{"formula": "amorphous 5:1:3 indium-gallium-zinc oxide", "case": "O atom (neighbours In at 2.02 Å (which has 4 O), In at 2.17 Å (6 O), In at 2.18 Å (6 O); 3.15 Å from the defect) at an O vacancy with one H 2.3 Å away (charge 0; as H on metal; the missing O was bonded to 3 In and 1 Zn; the metals nearest to the vacant site are In at 1.9 Å, In at 2.0 Å, In at 2.7 Å, Zn at 2.7 Å and In at 3.4 Å)", "xc": "DFT-r2SCAN", "remark": "a learned potential made the glass; the structure isn't a minimum in HSE06; this form is never the stable one in HSE06", "site-projected s spin magnetisation (PAW sphere) [electrons]": 0.005, "atomic p spin population (PAW sphere) [electrons]": 0.063}
{"formula": "amorphous indium-gallium oxide (1:5 In:Ga)", "case": "O atom (bonded to 1 In and 2 Ga; 2.61 Å from the defect) at interstitial H (charge -1; as H on metal; nearest metals In at 1.8 Å, Ga at 2.5 Å, Ga at 2.7 Å, Ga at 2.9 Å and Ga at 3.0 Å)", "xc": "DFT-r2SCAN", "remark": "not checked against measurements; a learned potential made the glass; usually not the lowest form at this charge; without the cell's charged background, about 0.2 eV higher per unit of positive charge; with the core hole its sign may differ", "initial-state O 1s core-level binding energy shift relative to the O average in the defect-free film [eV]": -0.14, "defect-induced initial-state shift in the O 1s binding energy of the same atom [eV]": 0.07}
{"formula": "NH4⁺-assisted cleavage by F⁻ of the Si–Ge bond in a SiH3-GeH3 cluster representing SiGe in water", "case": "3 extra explicit H2O, [preassociated etchant] = 1 M, associative mechanism", "xc": "PBE0-D3(BJ)/SMD//B3LYP-D4", "remark": "this method missed its lab check", "relative free energy of the product complex (PC) at 25 °C, with the sum of the isolated reactants set to zero [kJ mol⁻¹]": -5.5}
{"formula": "amorphous 3:1:2 indium-gallium-zinc oxide", "case": "In atom (bonded to 6 O; 3.95 Å from the defect) at interstitial H (charge +1; as a hydroxyl; nearest metals Zn at 2.4 Å, In at 2.5 Å, Zn at 2.7 Å, In at 2.8 Å and Ga at 2.8 Å)", "xc": "DFT-r2SCAN", "remark": "such values missed their lab check, which had only other elements; a learned potential made the glass", "¹¹⁵In NMR quadrupolar coupling parameter C_Q [MHz]": -286, "asymmetry parameter of the nuclear quadrupole interaction": 0.40}